Q: What does r2SCAN+rVV10 give for triclinic C₂₅H₃₂N₂O₇ [P1]?
A: The number of 2p electrons per carbon atom in filled states is 2.7, the occupied C 2p band center relative to the valence band maximum is -4.68 eV, the number of 1s electrons per hydrogen atom in filled states is 0.7, the occupied H 1s band center relative to the valence band maximum is -4.86 eV, the number of 2p electrons per oxygen atom in filled states is 4.5 and the occupied O 2p band center relative to the valence band maximum is -3.62 eV.

Q: What does r2SCAN+rVV10 give for tetragonal Sr₂MgAg₃Bi₄ [P4̄m2]?
A: The number of 4d electrons per silver atom in filled states is 9.9, the occupied Ag 4d band centre relative to E_F is -5.35 eV, the number of 6s electrons per bismuth atom in filled states is 1.9, the occupied Bi 6s band centre relative to E_F is -11.40 eV, the number of 6p electrons per bismuth atom in filled states is 4.2 and the occupied Bi 6p band centre relative to E_F is -2.99 eV.